First-principles data

- ReCs<sub>2</sub>FBr<sub>5</sub> (space group I4mm, tetragonal), (100) slab, thickness t = 14.9 Å: r2SCAN+D3(BJ) (remark: not the ground state) theoretical energy band gap 1.51 eV
- Mo<sub>2</sub>W<sub>3</sub>S<sub>7</sub>Se<sub>3</sub> (space group Cm, monoclinic), two-dimensional crystal, 1 ML: r2SCAN+D3(BJ) (remark: doubtful) electron affinity (EA) 3.80 eV
- ZnRhScMg (space group F-43m, cubic), (110) slab, thickness t = 9.0 Å: BEEF-vdW mean density of states in a window of roughly ±0.2 eV centred on E<sub>F</sub> 0.719 states/eV per atom
- MgCs<sub>2</sub>Cl<sub>4</sub> (space group I4/mmm, tetragonal), (100) slab, thickness t = 10.1 Å: rev-vdW-DF2 electron affinity (EA) 1.87 eV
- η-TiNi3 (space group P63/mmc): DFT-LDA (remark: doubtful: it includes the strain energy of another functional's geometry) formation energy -0.53 eV atom⁻¹; vs expt.: formation enthalpy -140.16 kJ/mol (298 K)
- In<sub>2</sub>TaTi<sub>3</sub>C<sub>2</sub> (space group P3m1, trigonal), (11-20) slab, thickness t = 7.8 Å: r2SCAN meta-GGA work function 3.53 eV
- ScCsGeBr<sub>6</sub> (space group P312, trigonal): r2SCAN meta-GGA atomic volume 39.4 A^3/atom
- Zn<sub>4</sub>Ag<sub>4</sub>Au<sub>5</sub> (space group P-1, triclinic), v<sub>Au</sub><sup>×</sup> center (next to 8 Au and 4 Zn), 26-atom supercell, referenced to the pure elements: SOGGA11 (remark: doubtful: it includes the strain energy of another functional's geometry) defect formation energy 0.31 eV
- AlGa<sub>2</sub>InP<sub>4</sub> (space group P3m1, trigonal), v<sub>Al</sub><sup>×</sup> center, 32-atom supercell: vdW-DF-C09 (remark: doubtful: the moment doesn't fit the electron count, so bands are partly filled on this k-mesh) total magnetic moment per cell 0.562 μB, largest local magnetic moment (spin contribution) 0.146 μB
- Ni<sub>2</sub>HfSi<sub>2</sub> (space group I4/mmm, tetragonal): r2SCAN+rVV10 mean density of states in a window of roughly ±0.4 eV centred on E<sub>F</sub> 0.535 states/eV per atom
- GeSiC<sub>3</sub> (space group Cm, monoclinic), v<sub>C</sub><sup>×</sup> center (site 3 of 6), 30-atom supercell: OFR2 mean density of states in a window of roughly ±0.4 eV centred on E<sub>F</sub> 0.142 states/eV per atom
- RuRb<sub>2</sub>Cl<sub>4</sub>Br<sub>2</sub> (space group I4/mmm, tetragonal): r2SCAN+SOC magnetic moment per atom 0.22 μB/atom
- RhIr<sub>2</sub>Mo (space group Cmcm, orthorhombic), Cu<sub>Rh</sub> center, sublattice concentration 1/8: r2SCAN meta-GGA a-axis length 5.491 Å, cell parameter along the b axis 9.468 Å, c-axis length 4.374 Å, ⟨d⟩ from the doped site to its 12 NNs 2.714 Å, change in cell volume per atom -0.277 %
- hafnium pentatelluride (space group Cm, monoclinic), two-dimensional crystal, layer count 2: rVV10 (remark: doubtful) ionization potential (IP) 4.84 eV
- Ta2IrGa3 (space group P63/mmc), Nb substituting for Ta, 1 in 12: DFT (PBEsol) mean density of states in a window of roughly ±0.4 eV centred on E<sub>F</sub> 0.486 states/eV per atom
- TlAcI, Tl<sub>I</sub><sup>×</sup> center in a sheet, 24-atom supercell: HISS electron affinity (EA) 3.58 eV